crystal	symmetry	case	method	remark	formation energy [eV]
CoPtSe4	-	neutral Se-on-Co antisite in a sheet, 36-atom cell, from the pure elements	r2SCAN	-	1.21
Sc6In2N	Fm-3m	V_In⁰, 36-atom supercell, referenced to the pure elements	r2SCAN	-	4.01
Sc5BiTe4	Immm	V_Sc⁰ (site 3 of 3), 30-atom supercell, referenced to the pure elements	LDA	doubtful: it includes the strain energy of another functional's geometry	0.37
Ca2Cu4ZnSi3	P-4m2	Cu_Si⁰ (4-fold site), 30-atom supercell, referenced to the pure elements	LDA	doubtful: it includes the strain energy of another functional's geometry	1.18
MgScPd4Ga2	R-3m	V_Sc⁰, 32-atom supercell, referenced to the pure elements	PBEsol	-	2.69
CsLaCdTe3	Cmcm	V_La⁰, 36-atom supercell, referenced to the pure elements	r2SCAN	-	7.34
ScHf5N6	C2/m	neutral N vacancy (site 1 of 2), 36-atom cell, from the pure elements	r2SCAN	doubtful	3.69
Nb3W2Mo	P4mm	V_W⁰ (14-fold site), 24-atom supercell, referenced to the pure elements	vdW-DF3-opt1	-	3.78
Sr2Mg4SnGe3	P-4m2	neutral Ge vacancy (5-fold site), 30-atom cell, from the pure elements	rev-vdW-DF2	doubtful: it includes the strain energy of another functional's geometry	1.98
InBi4Se7	P-3m1	neutral Se vacancy (site 3 of 4), 36-atom cell, from the pure elements	HSE06+D3(BJ)	doubtful: it includes the strain energy of another functional's geometry	2.19
Ru2NiCuAl2	P4mm	V_Ru⁰ (next to 8 Al, 1 Ni and 5 Ru), 24-atom supercell, referenced to the pure elements	HSE06	doubtful: it includes the strain energy of another functional's geometry	1.51
BaIr2	P4332	O_i⁰, 24-atom supercell, Ir-rich conditions	r2SCAN	-	-1.88
BaCoGa4	Pmma	Ga_Co⁰, 24-atom supercell, referenced to the pure elements	PBEsol	-	0.78
Ni6InSb	P-6m2	H_i⁰, 24-atom supercell, referenced to the pure elements	r2SCAN+rVV10	-	-0.29
ScGeSb3Te7	P3m1	V_Te⁰ (site 7 of 7), 36-atom supercell, referenced to the pure elements	HSE06	doubtful: it includes the strain energy of another functional's geometry	1.68
LaCo2Zn5	Immm	Zn_i⁰, 32-atom supercell, referenced to the pure elements	r2SCAN	-	1.02
ScZnCrO4	Imma	neutral Sc-on-Zn antisite, 28-atom cell, from the pure elements	vdW-DF-C09	doubtful: it includes the strain energy of another functional's geometry	-3.16
Y3Zn2Ga	P4/mmm	O_i⁰, 24-atom supercell, referenced to the pure elements	OFR2	doubtful: it includes the strain energy of another functional's geometry	-4.53
Rb2VF4	I4/mmm	v_F⁰ (next to 2 V), 28-atom supercell, referenced to the pure elements	r2SCAN+rVV10	-	6.69
Zr8Ga4CN3	P-3m1	V_Ga⁰ (site 2 of 2), 48-atom supercell, referenced to the pure elements	r2SCAN+SOC	-	2.80
Y2Fe3Al	P63/mmc	neutral H interstitial, 36-atom cell, from the pure elements	r2SCAN	doubtful	-0.62
MnFe6Ga6	Immm	neutral Fe vacancy (site 2 of 2), 26-atom cell, from the pure elements	r2SCAN	-	1.76
Ti2Sn2SSe7	P3m1	V_Sn⁰ (site 1 of 2), 36-atom supercell, referenced to the pure elements	HSE06+D3(BJ)	doubtful: it includes the strain energy of another functional's geometry	5.73
Nb2MoAlC2	P3m1	V_Al⁰ (next to 6 Al, 3 Mo and 3 Nb), 48-atom supercell, referenced to the pure elements	PBEsol	doubtful	2.30
Y2RuPt3Ga4	P-4m2	Pt_Ga⁰ (site 1 of 3), 30-atom supercell, referenced to the pure elements	PET-OMAD-S (machine-learned potential)	-	0.71
Ta2MoVS8	Pmm2	neutral H interstitial, 24-atom cell, from the pure elements	HSE06+D3(BJ)	doubtful: it includes the strain energy of another functional's geometry	-0.04
Ge2Si	Pmm2	Si_Ge⁰ (site 8 of 8), 48-atom supercell, Si-rich conditions	HSE06	doubtful: it includes the strain energy of another functional's geometry	0.03
La2Pd2Au3	C2/m	B_i⁰, 28-atom supercell, referenced to the pure elements	r2SCAN+D3(BJ)	-	1.55
Ga3Al2N2P3	I-4m2	N_P⁰ (next to 4 Al), 50-atom supercell, referenced to the pure elements	PBEsol	-	-1.39
LiCaGaF6	P312	neutral F interstitial, 27-atom cell, from the pure elements	SevenNet-0 (machine-learned potential)	-	0.53
Ti2MnFeRh2Al2	P-4m2	Mn_Ti⁰, 32-atom supercell, referenced to the pure elements	MACE-MPA-0 (machine-learned potential)	-	1.34
NiNb2S6	C2/m	V_S⁰ (next to 2 Nb and 1 Ni), 27-atom supercell, referenced to the pure elements	N12	doubtful: it includes the strain energy of another functional's geometry	2.04